First-principles data

| formula | space group | functional | mean electronic relative permittivity | long-wavelength refractive index (mean over directions) |
|---|---|---|---|---|
| K$_{2}$PbSTe | P2$_{1}$/m, monoclinic | DFT-r2SCAN | 5.009 | 2.238 |